Simulation summary

With r²SCAN, we obtain for Sn on In's site with added H near the interface of amorphous Al2O3 on bixbyite In2O3(001) (6.6 Å into the bixbyite In2O3 from interface 1) (remark: one site in one model; not checked against measurements) a binding energy (positive if bound) relative to interstitial H 7.3 Å into the bixbyite In2O3 (Fermi level at the VBM of bixbyite In2O3) of -0.46 eV, a binding energy (positive if bound) relative to interstitial H 7.3 Å into the bixbyite In2O3 (Fermi level at mid-gap of bixbyite In2O3) of -0.46 eV and a binding energy (positive if bound) relative to interstitial H 7.3 Å into the bixbyite In2O3 (Fermi level at the CBM of bixbyite In2O3) of -0.46 eV.